Compound  Functional  Remark  Rate constant k_hop(25 °C) per path, easiest direction [s⁻¹]  Rate constant k_hop(100 °C) per path, easiest direction [s⁻¹]  Rate constant k_hop(250 °C) per path, easiest direction [s⁻¹]
a single Mn adatom on Ru(10-10)  transition-state theory on r2SCAN+rVV10 with PBEsol's prefactor  this method missed its lab check on barriers; the slab's magnetism may be an artefact  1.5e+10  4.4e+10  1.6e+11